Calculated properties

[PET-OMAD-S (machine-learned potential)] monoclinic Ga3Al2AsN2P2 (Cm, monoclinic): V/N = 16 Å³ per atom
[r2SCAN+SOC] monoclinic NbWMoC3 (Cm, monoclinic): formation energy per atom = -0.2 eV per atom
[rev-vdW-DF2] Sr2Zn2In2Cd3Ga (C2) (remark: doubtful: it includes the strain energy of another functional's geometry): formation energy per atom = -0.3 eV per atom
[DFT-r2SCAN] tetragonal Cs4GaI5 (I4, tetragonal): computed minimum direct band gap = 3.762 eV
[DFT-HSE06] tetragonal Rb2FeBr4 (I4/mmm, tetragonal) (remark: not the ground state): net spin moment = 0.6 μB per atom
[HSE06+D3(BJ)] monoclinic ordered MoSe0.5Te1.5 (Pm, monoclinic), ε_[100] = -1.5%, uniaxial: computed band-gap energy = 0.0 eV
[DFT-r2SCAN] hexagonal NaGeSb (P63mc, hexagonal), +2% biaxial (0001) strain at constant perpendicular cell length: average nearest-neighbor distance = 2.890 Å, shortest Ge–neighbor distance in the first coordination shell = 2.735 Å, maximum distance from Ge to its first-shell neighbors = 2.735 Å
[DFT-r2SCAN] cubic SrAlO3 (Pm-3m, cubic): N(E) within ~0.2 eV of EF = 0.749 states/eV per atom
[rev-vdW-DF2] HgCdSn2Sb4 (I-4): V/N = 37 Å³ per atom
[DFT-PBEsol] tetragonal SrAuIn2Ge (I4mm, tetragonal), ε_[110] = -0.5%, uniaxial (remark: without LO-TO splitting): highest phonon wavenumber at q = 0 (without LO–TO splitting) = 205 cm^-1
[DFT-PBEsol] trigonal ordered Cd0.75Mg0.25Se0.75Te0.25 (P3m1, trigonal): B0 = 47 GPa
[DFT-PBEsol] monoclinic Na2LaYSe4 (P2/m, monoclinic): aggregate shear-wave velocity VS = 2.249 km s⁻¹, θD from elastic constants = 249.7 K
[DFT-PBEsol] orthorhombic NiAu5Pd2 (C222, orthorhombic): formation energy per atom = 0.0 eV per atom
[DFT-PBEsol] rhombohedral ScZn2SbO6 (R3, rhombohedral): static dielectric constant κ = 20
[DFT-PBEsol] rhombohedral BaPtAl2 (R-3m, rhombohedral) (remark: without LO-TO splitting): highest phonon wavenumber at q = 0 (without LO–TO splitting) = 354 cm^-1
[DFT-r2SCAN] TiTaMnPt (F-43m): computed band-gap energy = 0.0 eV
[DD-PBE0] orthorhombic Hf2TiGeO8 (Cmmm, orthorhombic), constrained to the Hf2SnGeO8 lattice: computed minimum direct band gap = 3.434 eV
[MS2] orthorhombic Zn3Se2Te (Imm2, orthorhombic) (remark: doubtful: it includes the strain energy of another functional's geometry): formation energy per atom = -0.6 eV per atom
[DFT-r2SCAN] Ti2ZrC (C2/m): N(E) within ~0.2 eV of EF = 0.870 states/eV per atom, polarization-averaged intraband plasma energy = 3.561 eV, product of resistivity and electron mean free path, averaged over directions = 12.56 10⁻¹⁶ Ω m²
[DFT-HSE06] cubic trimanganese silicide (Mn3Si) (Pm-3n, cubic): net spin moment = 3.0 μB per atom
[DFT-PBEsol] MgGeN2 (I-42d): formation energy per atom = -0.6 eV per atom
[DFT-r2SCAN] monoclinic HgGa2S2Se2 (C2, monoclinic), pressure: 3 GPa: dilatation ΔV/V = -6.176 %
[DFT-PBEsol] Rb3GaP2O8 (C2/m): computed minimum direct band gap = 4.407 eV
[r2SCAN+D3(BJ)] triclinic BiSb3Ge2O10 (P1, triclinic): direction-averaged optical dielectric constant = 4.512, polarization-averaged long-wavelength refractive index = 2.124
[DFT-PBEsol] tetragonal CaAuLiGe2 (I-4m2, tetragonal): V/N = 19 Å³ per atom
[DFT-PBEsol] orthorhombic BaAuZn2Ga (Imm2, orthorhombic), pressure: 2 GPa: V/N = 21 Å³ per atom
[PET-OMat-S (machine-learned potential)] IrSiGe (Pmn21): formation energy per atom = -0.3 eV per atom
[mBEEF] orthorhombic LaYCu2Ga6 (Amm2, orthorhombic): N(E) within ~0.2 eV of EF = 0.293 states/eV per atom
[DFT-HSE06] orthorhombic ordered In0.5Al0.5P0.5Sb0.5 (Pmm2, orthorhombic): lowest q = 0 optical phonon frequency ν_opt (minus sign if imaginary) = 37.69 cm^-1
[DFT-HSE06] monoclinic InGa2BAs2P2 (Cm, monoclinic): formation energy per atom = -0.2 eV per atom
[HISS] tetragonal Fr2BaCl4 (I4/mmm, tetragonal): computed band-gap energy = 6.2 eV
[DFT-r2SCAN] hexagonal SrAgP (P63/mmc, hexagonal): computed band-gap energy = 0.6 eV